Compound	Space group	Method	Remark	Result	measured
V3P	P42/n, No. 86	optB88-vdW//rev-vdW-DF2	not checked against measurements	formation energy per atom (from solid V and black phosphorus) -0.64 eV atom⁻¹	-
WO2Cl2	Pmc21, No. 26	r²SCAN+rVV10//rev-vdW-DF2	not checked against measurements; has imaginary modes	formation energy per atom (from solid W and O₂ gas and Cl₂ gas) -1.80 eV atom⁻¹	-
AlB2-type ZrB2	-	RPBE//rev-vdW-DF2	not checked against measurements	formation energy per atom -1.00 eV atom⁻¹	formation enthalpy -322.6 kJ/mol, or -1.115 eV/atom (single crystal, 298.15 K, recommended value)
Ir2Si	Pnma, No. 62	rev-vdW-DF2	-	formation energy per atom -0.44 eV atom⁻¹	-
V2B3	Cmcm, No. 63	RPBE//rev-vdW-DF2	not checked against measurements	formation energy per atom -0.79 eV atom⁻¹	formation enthalpy -345.18 kJ/mol (298 K)
CoP3	Im-3	optB88-vdW//rev-vdW-DF2	not checked against measurements	formation energy per atom (from solid Co and black phosphorus) -0.50 eV atom⁻¹	-
MnP-type NiSi	Pnma	r²SCAN+rVV10//rev-vdW-DF2	-	formation energy per atom -0.48 eV atom⁻¹	formation enthalpy -20.6 kcal/mol (298 K)
Sc2C	P-3m1, No. 164	rev-vdW-DF2	not checked against measurements	formation energy per atom -0.48 eV atom⁻¹	-
beta-ZrSi	-	rev-vdW-DF2	-	formation energy per atom -0.93 eV atom⁻¹	ZrSi (phase not stated): formation enthalpy -35.3 kcal/mol (298 K)
γ-CuBr	F-43m	r²SCAN+rVV10//rev-vdW-DF2	not checked against measurements	formation energy per atom (from solid Cu and Br₂ gas) -0.46 eV atom⁻¹	-
alpha-V2O5	-	RPBE//rev-vdW-DF2	not checked against measurements; has imaginary modes	formation energy per atom -2.15 eV atom⁻¹	formation enthalpy -373 kcal/mol (298 K)
C36 NbZn2	P63/mmc, No. 194	r²SCAN+rVV10//rev-vdW-DF2	not checked against measurements	formation energy per atom -0.24 eV atom⁻¹	-
β-Ta2H	-	RPBE//rev-vdW-DF2	not checked against measurements	formation energy per atom -0.11 eV atom⁻¹	Ta2H (phase not stated): formation enthalpy -32.6 kJ/mol (single crystal, 298 K)
CdI2-type CoO2	-	rev-vdW-DF2	not checked against measurements; has imaginary modes; open d shells are described poorly without a U	formation energy per atom -0.99 eV atom⁻¹	-
NbP2	C2/m, No. 12	rev-vdW-DF2	not checked against measurements	formation energy per atom (from solid Nb and black phosphorus) -0.74 eV atom⁻¹	-
V7Al45	C2/m, No. 12	RPBE//rev-vdW-DF2	-	formation energy per atom -0.15 eV atom⁻¹	-